Calculated properties

HgAs2O6 (P-31m), biaxially strained by +2.25% in the (0001) plane, cell otherwise fixed / PBEsol (remark: without LO-TO splitting) / highest-frequency Γ mode without LO–TO splitting 678 cm^-1
Li3SnC2 (Imm2) / mBJ / theoretical electronic band gap 0.43 eV
GeSi5C5Sn (R3), biaxially strained by +2% in the (0001) plane, cell otherwise fixed / PET-OMAD-S (machine-learned potential) / ΔE vs. the undeformed cell 13.53 meV/atom / average of the two in-plane principal stresses (tension taken as positive) 8.251 GPa
Sn2SSe (R-3m) / PBEsol / mass density 5.815 g/cm3 / average nearest-neighbor distance 2.899 Å / a 4.131 Å / cell parameter along the c axis 20.20 Å / mean bond length between the Sn site and its 6 nearest neighbours 2.920 Å
Cd3ZnTe2Se2 (Amm2), uniaxially strained by -3.6% along [001] / Stillinger-Weber (force field) / ΔE vs. the undeformed cell 6.305 meV/atom / uniaxial stress σ (positive in tension) -1.868 GPa
Cd5ZnS5Se (P2), uniaxially strained by +1.5% along [001] / PBEsol / atomic volume 24.4 Å³/atom
SnSi2C3 (P3m1) / PBE / atomic volume 12.4 Å³/atom
LaYO3 (P3m1), biaxially strained by -3.6% in the (0001) plane / rev-vdW-DF2 / atomic volume 14.5 Å³/atom